Calculated properties

Formula & Space group & Case & Functional & Remark & Result \\
\hline
bixbyite Y$_{2}$O$_{3}$ & - & Al$_{Y}$ center, charge +2, spin 1, on the Y site with 6 O at a mean 2.28 Å, about C2 symmetry, nucleus: O with 1 Al at 1.85 Å and 3 Y at 2.43 to 2.66 Å, 2.81 Å from the atom with the most spin, mean of 2 alike & hybrid DFT (HSE06) & - & isotropic ¹⁷O HFCC -5.57 MHz; anisotropic ¹⁷O hyperfine coupling constant b (A∥ = a + 2b) -4.66 MHz; e²qQ/h for ¹⁷O -2.09 MHz; nuclear quadrupole coupling asymmetry η 0.30; integrated spin magnetization in the atom's Voronoi volume 0.096 electrons; N$_{s}$↑ − N$_{s}$↓ in the atom's PAW sphere 0.002 electrons \\
the fifth transition state in the aqueous cleavage of the Si-N bond of Si(NH2)2(OH)-NH2 (a cluster model of silicon nitride) by H3PO4 with H3O⁺ & - & 3 further explicit waters, etchant at 1 mol/L, its parts already together, associative path; at this point: Si-N breaks & ωB97M-V/SMD//B3LYP-D4 & - & Wiberg bond order (WBO) of the silicon–nitrogen bond to the leaving group 0.10; IAO charge on the central Si atom 1.83 e; IAO atomic charge on the departing N atom -0.85 e \\
polar orthorhombic Hf$_{0.5}$Zr$_{0.5}$O$_{2}$(001) thin film (space group Pca2_1) with iridium (001) top and bottom electrodes shorted together & - & 8 cation layers thick, ordered alloy, fcc Ir strained to match the film, abrupt interfaces, single domain, polarization relative to cubic fluorite & self-consistent HSE06 on r2SCAN+rVV10 geometries & the same calculation in HSE06 missed its lab check; the electrode is strained by up to 7.4%; an electrode reconstructed; a hybrid is unreliable in the metal & conduction-band offset from the electrode Fermi level (P away from the interface) 2.69 eV; electron injection barrier at the electrode to which the polarization points 3.55 eV; hole barrier Φ$_{h}$ at the interface with negative bound polarization charge 3.07 eV; hole SBH at the interface on the head side of the polarization vector 2.21 eV \\
monoclinic ZrO2 & P21/c & Sc on Zr's site, charge 0, spin 1/2, about C1 symmetry, nucleus: O with 2 Zr at 2.17 to 2.26 Å and 1 Sc at 2.20 Å, with the most spin & PBEsol on HSE06 geometries & a lower, rearranged state exists & isotropic ¹⁷O HFCC -18.4 MHz; anisotropic ¹⁷O hyperfine coupling constant b (A∥ = a + 2b) -76.1 MHz; e²qQ/h for ¹⁷O -8.29 MHz; integrated spin magnetization in the atom's Voronoi volume 0.527 electrons \\
Hf1 O4 Zr1 & Pc & Y$_{Zr}$-Y$_{Hf}$, polar orthorhombic phase, Hf and Zr in alternate (001) planes, charge -1, spin 1/2, about C1 symmetry, nucleus: Y with 8 O at 2.15 to 2.98 Å, part of the defect, 2.38 Å from the atom with the most spin & hybrid DFT (HSE06) & this charge is never the stable one & integrated spin magnetization in the atom's Voronoi volume -0.002 electrons; d-projected spin magnetization within the atom's PAW sphere -0.003 electrons \\
amorphous oxide of In and Zn in the atomic ratio 5:1 & - & O atom (bonded to 2 In and 2 Zn; 3.75 Å from the defect) at an O vacancy holding one H (charge +1; as H on metal; the missing O was bonded to 3 In and 1 Zn; nearest metals In at 1.8 Å, In at 2.0 Å, Zn at 2.2 Å, In at 2.4 Å and In at 3.4 Å) & HSE06 on r2SCAN geometries & such values missed their lab check; a learned potential made the glass; includes a lasting rearrangement of the glass & ¹⁷O C_Q 2.15 MHz \\
hydroxylated rutile-SnO$_{2}$(110) carrying 4.7 terminal OH nm⁻² and 4.7 bridging OH nm⁻² & - & reaction O-H* + SnEt4 → O-SnEt3* + C2H6 (first ligand exchange), 1.29 nm² surface cell & r2SCAN+rVV10 & other bonds change too; sensitive to the slab's thickness & TS distance between the H and C atoms that become bonded 1.33 Å; TS distance between the Sn and O atoms that become bonded 3.07 Å; TS bond length of the O–H bond that is cleaved 1.35 Å; TS bond length of the Sn–C bond that is cleaved 2.35 Å; lower bound on the imaginary mode frequency at the first-order saddle point 1010 cm⁻¹ \\
gas-phase dissociative ionization e⁻ + ZrCl2(OMe)2 → ZrCl(OMe)2⁺ + Cl + 2 e⁻ & - & - & CCSD(T)//ωB97X-D3(BJ) & not checked against measurements & thermodynamic threshold energy at 0 K 11.58 eV \\
amorphous In-Ga-Zn oxide (In:Ga:Zn = 1:4:1) & - & O atom (bonded to 2 In, 1 Ga and 1 Zn; 3.39 Å from the defect) at an O vacancy holding one H (charge +1; as H on metal; the missing O was bonded to 2 Ga; nearest metals Ga at 1.8 Å, Ga at 2.4 Å, Zn at 2.7 Å, Ga at 2.9 Å and Zn at 3.0 Å) & LAK on r2SCAN geometries & such values missed their lab check; a learned potential made the glass & ¹⁷O C_Q -3.06 MHz \\
Ti$_{72}$Si$_{18}$O$_{10}$ (amorphous) & - & melt-quenched, frozen ions & PBEsol + Kubo-Greenwood & the same calculation in r2SCAN missed its lab check on glasses; a learned potential made the glass & zero-temperature resistivity 190 μΩ·cm \\
second transition state in the aqueous cleavage of the Si-O bond of Si(CH3)(OH)2-OH (a cluster model of a low-k organosilicate) by acid hydrolysis with H3O⁺ & - & 3 further explicit waters, etchant at 1 mol/L, associative path; at this point: Si-O breaks and H transfer & ωB97M-V/SMD//B3LYP-D4 & - & Wiberg bond order (WBO) of the silicon–oxygen bond to the leaving group 0.22; IAO charge on the central Si atom 1.82 e; IAO atomic charge on the departing O atom -0.74 e \\
Si(OH)$_{2}$F–OSiH$_{3}$ + H2O (aqueous Si–O cleavage, SiO$_{2}$ cluster model) & - & associative route in pure H₂O, 2 explicit waters in addition to the reactants & ωB97M-V/SMD//B3LYP-D4 & this method missed its lab check & ΔG‡ at 25 °C (maximum rise in G from the reactants or any prior minimum) 62.2 kJ/mol; log10 of the pseudo-first-order Eyring rate constant per bond in s⁻¹ at 25 °C in pure water 1.9 \\
amorphous Ga$_{2}$O$_{3}$ (a-Ga$_{2}$O$_{3}$) & - & Ga atom (bonded to 4 O at 1.82 to 1.87 Å), quenched, defect-free, sample ID 6 & r2SCAN with semicore states & such values missed their lab check; a learned potential made the glass & ⁷¹Ga quadrupolar coupling constant C_Q 10.0 MHz \\
reaction Al(CH$_{3}$CH(CH$_{2}$)CH$_{3}$)F* → Al(CH$_{3}$CH(CH$_{2}$)CH$_{3}$)* + F* on Al-terminated D023-ZrAl$_{3}$(110) & - & - & r2SCAN+rVV10//rev-vdW-DF2 & the same calculation in rev-vdW-DF2 missed its lab check & forward barrier E$_{a}$,fwd, referenced to the adsorbed reactant 0.47 eV \\
cubic CdTe & - & Re$_{Cd}$ center & r2SCAN+rVV10 & - & rhenium Bader net charge at a total defect charge of +1 0.40 e \\
a single Ge adatom on Pd(100) & - & - & DFT (PBEsol) & the same calculation in r2SCAN+rVV10 missed its lab check on barriers & activation energy for adatom hopping along the easiest direction 1.211 eV; E$_{a}$ (exchange mechanism, adatom with surface atom) 0.768 eV \\
Sn-alloyed polar Pca2₁ ZrO$_{2}$ with Sn on 6.25% of cation sites & - & single-domain (001) epitaxial film at -2% in-plane biaxial strain, single Zr$_{30}$Sn$_{2}$O$_{64}$ SQS, 1 ∥ long axis, 3 ∥ polarization defined relative to the fluorite phase & DFT (PBEsol) & not checked against measurements & d33,f (clamped film, out-of-plane) -2.71 pm/V \\
adsorbed Fe monomer at a type-B step (triangular microfacet) on Ti(0001) & - & - & transition-state theory on r2SCAN+rVV10 with PBEsol's prefactor & this method missed its lab check on barriers; the adatom is metastable, as it's lower once it enters or rearranges the surface; functionals disagree on its spin; the prefactor is assumed, and may be tenfold off; only a scale, as the barrier is under 3 kT & hop frequency per pathway along the bottom of the step at 250 °C 1.4e+11 s⁻¹; hop frequency per pathway along the bottom of the step at 400 °C 2.7e+11 s⁻¹ \\
w-AlN & - & V$_{Al}$-Ge$_{Al}$, charge +1, spin 3/2, about Cs symmetry, nucleus: Al with 4 N at 1.87 to 1.88 Å, 1.88 Å from the atom with the most spin, mean of 2 alike & hybrid DFT (HSE06) & the sign means little, as η is near 1 & aluminum-27 nuclear quadrupole coupling eQV_zz/h -2.76 MHz; nuclear quadrupole coupling asymmetry η 0.94 \\
β-Si3N4(0001) with 6.0 NH2 and 6.0 NH per nm² & - & reaction Hf-N-H* + TiCl4 → Hf-N-TiCl3* + HCl (next cycle's ligand exchange; following N-H* + HfCl4 → N-HfCl3* + HCl and then N-HfCl3* + NH3 → N-HfCl2(NH2)* + HCl and then N-HfCl2(NH2)* + NH3 → N-HfCl(NH2)2* + HCl and then N-HfCl(NH2)2* + NH3 → N-Hf(NH2)3* + HCl; the grafted Hf is bonded to one N and two NH2 of the surface), 1.50 nm² cell & RPBE//r2SCAN+rVV10 & not checked against measurements & pre-reaction adsorption energy, negative when bound -0.63 eV; reaction energy after desorption of the gaseous product, relative to the separated reactants 0.03 eV; E$_{rxn}$ at the most stable site found (separated products vs. separated reactants) 0.15 eV; ΔE$_{rxn}$ from the separated reactants to the adsorbed products, prior to desorption -0.70 eV; ΔE$_{des}$ of the gaseous product 0.72 eV \\
substitutional Sc impurity at a lattice site 4.4 Å beneath the (110) surface of W & - & - & rev-vdW-DF2 & this method missed its lab check on pure metals & substitutional energy of Sc at the W site (μ_Sc and μ_W from the pure solids) -0.02 eV \\
MoOCl4 adsorbed on Mo(321) precovered with 7.2 Cl per nm² & - & 1.11 nm² cell & rev-vdW-DF2 & an adsorbed state may be short-lived; it may split as it lands & minimum Mo-Mo bond length between adsorbate and surface 2.55 Å; minimum adsorbate–surface Cl–Mo distance 2.44 Å; minimum adsorbate–surface O–Mo distance 2.00 Å; length of the longest Mo-Cl bond within the adsorbed species 2.55 Å; Mo–O bond length in the adsorbate 1.97 Å \\
Y-doped wurtzite AlN with Y on 8.33% of cation sites & - & (0001) film, in-plane biaxial strain -2%, a single quasi-random Al$_{44}$Y$_{4}$N$_{48}$ configuration, best (lowest) unconstrained path found for reversing P in 48 f.u. & r2SCAN+rVV10 & - & transition-state cell volume normalized per cation site 21.75 Å³; saddle-point c/a ratio 1.681; calculated E$_{gap}$ (at the transition state) 3.80 eV \\
bare (111)-oriented aluminum surface & - & ordered monolayer of the alcohol C12H26O (R-OH → RO* + ½ H2, R = dodecyl) & rev-vdW-DF2 & this kind of calculation missed its lab check & grafting density σ with minimum energy per molecule (σ = 3.63, 4.15 or 4.84) 4.15 molecules/nm² \\
model 2 of the amorphous SiO$_{2}$/amorphous InGaZnO$_{4}$ heterostructure & - & O atom (bonded to 1 Al at 1.76 Å and 2 Zn at 1.91 to 1.95 Å; bonded to the added Al; 5.5 Å into the amorphous InGaZnO4 from the other interface) at Al on Ga's site with added H (charge +1; 6.3 Å into the amorphous InGaZnO4 from the interface) in a stack & PBEsol ΔSCF on HSE06 geometries & atoms' shifts narrowly missed their lab check; one small model of the interface; includes a wider rearrangement of the stack & O 1s core-level shift relative to the same atom in the defect-free structure 0.03 eV; initial-state part of the defect-induced O 1s BE shift (same atom, with vs. without the defect) -0.30 eV; ΔE$_{B}$^final(O 1s), screening term only, vs. the same atom without the defect 0.33 eV \\
amorphous oxide of Ga and Zn in the atomic ratio 1:1 & - & H on metal at an O vacancy holding two H (charge +2) & DFT (r2SCAN) & such values missed their lab check, which had only other elements; a learned potential made the glass; some sites include a lasting rearrangement of the glass & site-averaged ²H NMR quadrupolar coupling magnitude C_Q (8 sites) 0.074 MHz; minimum magnitude of the ²H quadrupolar coupling constant C_Q over 8 sites 0.055 MHz; max abs(C_Q) for ²H over 8 sites 0.111 MHz; 1σ spread in the magnitude of C_Q(²H) across 8 sites 0.016 MHz \\
Mg diffusion along the Σ5 (001) twist grain boundary in fcc Cu & - & - & DFT (PBEsol) & the same calculation in r2SCAN missed its lab check & Mg interstitial(cy) migration barrier along [310] 0.89 eV; Mg interstitial(cy) migration barrier along [$\bar{1}$30] 0.89 eV \\
(101) surface of α-cristobalite SiO$_{2}$ with 4.9 Q³ silanols/nm² & - & gain peak (mostly the C-H stretch of CH3 bonded to N) in the infrared difference spectrum (after less before, reacting groups only, field normal to the surface, 20 cm-1 line width) of the step Hf-O-H* + Hf(NMe2)4 → Hf-O-Hf(NMe2)3* + HNMe2 (earlier: HfCl4 binds at O-H and loses Cl as HCl, then H2O replaces the grafted group's Cl with OH, releasing HCl (three times)), cell area 1.6 nm² & r2SCAN+rVV10 & not checked against measurements; the product may have lower forms & per-cell gain in infrared absorption intensity, given as that of one equally tall line 23 km/mol \\
reaction Rh(acac)(cod)* → Rh(CH3C(O)CHC(CH2)O)(cod)* + H* on Rh(111) precovered with 5.7 CO per nm² & - & 1.57 nm² cell, acac: acetylacetonate, cod: 1,5-cyclooctadiene & harmonic transition-state theory on optB88-vdW//rev-vdW-DF2 & the same calculation in rev-vdW-DF2 missed its lab check on clean surfaces' barriers; any barrier to entering the layer is left out; may be too fast, as any rise to the separated fragments isn't counted & log10 of the reactive sticking probability at 300 °C, assuming no blocking by the layer 0.0 \\
gaseous CrO2Me2 & - & name: dimethyldioxochromium & binary-encounter-Bethe (BEB) theory on Hartree-Fock orbitals with an ωB97M-V threshold & not checked against measurements; its ionization threshold is unsure & total electron-impact ionization cross section at 12 eV 0.0613 Å²; total electron-impact ionization cross section at 15 eV 0.620 Å² \\
N on O's site near the interface of amorphous HfO2 on amorphous InGaZn4O7 & - & 4.0 Å into the amorphous InGaZn4O7 from interface 2, at a site bonded to 1 Ga + 2 Zn & hybrid DFT (HSE06) & one site in one model; a metastable level; the glass itself may hold the carrier; not converged with the cell's size; this method missed its lab check & ε(+2/+1) − E$_{VBM}$, a-HfO$_{2}$ 2.22 eV; E$_{CBM}$(a-HfO$_{2}$) − ε(+2/+1) 3.34 eV \\
bare silicon (001) surface with a 2×1 reconstruction & - & band of the antisymmetric Si-C stretch of C bonded to four Si (the higher in wavenumber of 2 such; one mode per cell) at the reacting site after the step Si2H6(g) → Si2H5* + H* (at the two atoms of one dimer (bare Si and bare C)), cell area 2.4 nm² & DFT (PBEsol) & not checked against measurements; the product may have lower forms; less sure, as it couples to atoms that were held; rough, from few k-points & integrated IR absorption intensity per cell, summed over both in-plane polarisations 350 km/mol \\